DFT-PBEsol gives a single Co adatom at a triangular-microfacet step edge (B step) on the (111) face of Pd (remark: the same calculation in r2SCAN+rVV10 missed its lab check on metal adatoms; the program warned about an electronic state; one such structure, met by chance) an adsorption energy of the atom from vacuum, after it has incorporated into or reconstructed the surface of -5.140 eV.

rev-vdW-DF2 gives a single Hf adatom on bare tetragonal W2N(001), of the β-Mo2N type (remark: the same calculation in r2SCAN+rVV10 missed its lab check on metal adatoms; the surface is metastable, as it has a lower form; one such structure, met by chance) an adsorption energy of the atom from vacuum, after it has incorporated into or reconstructed the surface of -6.940 eV.